Calculated properties

Within r2SCAN on r2SCAN+rVV10 geometries, a surface Ir atom (bonded to 9 Ir, and to C of the adsorbate; 0.1 Å above the adsorbate-free surface's top heavy atom; one of 2 alike) beside the adsorbed product of the step CoCp(CO)2 → Co(C5H5)(CO)* + CO* on bare Ir(111) (coverage 0.98 per nm²) (remark: the product may have lower forms) is found to have a net Bader charge of the iridium atom in the ground state of 0.02 e and a Bader charge on Ir in the core-hole state, including the charge of the hole of -0.14 e.